First-principles data

Formula, Space group, Functional, Remark, Formation energy referenced to the P4/mmm phases of PbSnS2 and PbSnTe2 [meV per atom]
ordered PbSnTe1.5S0.5, P4/mmm, r²SCAN, doubtful: the cell and its end members may not have kept one structure, 68.15